compound & symmetry & functional & result \\
\hline
Rb$_2$GeCl$_2$Br$_4$ & C2/m & PBEsol & volume per atom 30.1 Å3/atom \\
MgYPdCu & F-43m & r2SCAN & stiffness matrix element C44 19.21 GPa; polycrystalline Poisson's ratio ν (Hill average) 0.383; polycrystalline P-wave velocity 4.233 km s⁻¹; transverse elastic wave velocity in the polycrystal 1.847 km s⁻¹; Debye characteristic temperature from elastic data 234.2 K \\